First-principles data

compound; space group; theory; result
orthorhombic Y3MgAgAu2In2; #38; r2SCAN; "CIELAB lightness 78; a* (CIELAB colour) 2; CIE 1976 b* coordinate 2; C* (CIELAB color) 3"
KPbMnCl6; C2/c; r2SCAN+U+rVV10; "average QTAIM atomic volume of K 21.5 Å^3; average QTAIM atomic volume of Pb 25.5 Å^3; average QTAIM atomic volume of Mn 9.6 Å^3; average QTAIM atomic volume of Cl 33.4 Å^3"